Formula & Space group & System & Theory & Remark & Result \\
\hline
alpha-Al2O3 & R-3c & Ca on Al's site next to Ge on Al's site, in its lowest form at each charge & HSE06 & the supercell may bias an open shell's anisotropy; not checked against measurements & P$_{min}$ (q = +1, E$_{F}$ at VBM), lowest principal value of the elastic dipole tensor P$_{ij}$ (P > 0 for expansion) 18.5 eV; middle of the three eigenvalues of the elastic dipole P, charge state q = +1, Fermi level pinned at the VBM, P > 0 for expansion 22.3 eV; highest elastic dipole principal value for the defect with charge +1, Fermi level at the top of the valence band (expansion positive) 25.1 eV \\
4H-silicon carbide & - & complex of a substitutional B impurity at the Si site and a substitutional Al impurity at the Si site, lowest formation energy configuration for each q & DD-r²SCAN & not checked against measurements & P$_{min}$ (q = -1, E$_{F}$ at VBM), lowest principal value of the elastic dipole tensor P$_{ij}$ (P > 0 for expansion) -2.6 eV; middle of the three eigenvalues of the elastic dipole P, charge state q = -1, Fermi level pinned at the VBM, P > 0 for expansion -0.8 eV; highest elastic dipole principal value for the defect with charge -1, Fermi level at the top of the valence band (expansion positive) 5.2 eV \\
silicon-I & - & complex of Te at a substitutional site and C at a substitutional site, lowest formation energy configuration for each q & r2SCAN & - & lowest eigenvalue of the elastic dipole tensor in charge state 0 (positive for lattice expansion) -10.7 eV; intermediate principal elastic dipole component, charge 0 (sign convention: positive = expansive) -10.7 eV; maximum eigenvalue of the elastic dipole tensor P$_{ij}$ for q = 0 (positive = expansive) 8.5 eV \\
monoclinic hafnium oxide & - & complex of a substitutional Nb impurity at the Hf site and a substitutional Al impurity at the Hf site, lowest formation energy configuration for each q & r2SCAN & the supercell may bias an open shell's anisotropy; not checked against measurements & P$_{min}$ (q = -1, E$_{F}$ at VBM), lowest principal value of the elastic dipole tensor P$_{ij}$ (P > 0 for expansion) -19.5 eV; middle of the three eigenvalues of the elastic dipole P, charge state q = -1, Fermi level pinned at the VBM, P > 0 for expansion -4.3 eV; highest elastic dipole principal value for the defect with charge -1, Fermi level at the top of the valence band (expansion positive) -1.6 eV \\
monoclinic zirconia & - & complex of a substitutional Ge impurity at the Zr site and a substitutional Ga impurity at the Zr site, lowest formation energy configuration for each q & HSE06 & not checked against measurements & P$_{min}$ (q = -3, E$_{F}$ at VBM), lowest principal value of the elastic dipole tensor P$_{ij}$ (P > 0 for expansion) 1.3 eV; middle of the three eigenvalues of the elastic dipole P, charge state q = -3, Fermi level pinned at the VBM, P > 0 for expansion 5.3 eV; highest elastic dipole principal value for the defect with charge -3, Fermi level at the top of the valence band (expansion positive) 17.0 eV \\
wurtzite aluminum nitride & P6$_{3}$mc, hexagonal & complex of a substitutional O impurity at the N site and a substitutional Ca impurity at the Al site, lowest formation energy configuration for each q & DD-r²SCAN & not checked against measurements & lowest eigenvalue of the elastic dipole tensor in charge state 0 (positive for lattice expansion) 9.7 eV; intermediate principal elastic dipole component, charge 0 (sign convention: positive = expansive) 14.4 eV; maximum eigenvalue of the elastic dipole tensor P$_{ij}$ for q = 0 (positive = expansive) 18.7 eV \\
rhombohedral LaAlO3 & R-3c & Ti on Al's site, in its lowest form at each charge & DD-r²SCAN & rough, as the host's stress is far from linear; the supercell may bias an open shell's anisotropy; not checked against measurements & lowest eigenvalue of the elastic dipole tensor in charge state 0 (positive for lattice expansion) 9.4 eV; intermediate principal elastic dipole component, charge 0 (sign convention: positive = expansive) 12.3 eV; maximum eigenvalue of the elastic dipole tensor P$_{ij}$ for q = 0 (positive = expansive) 14.0 eV \\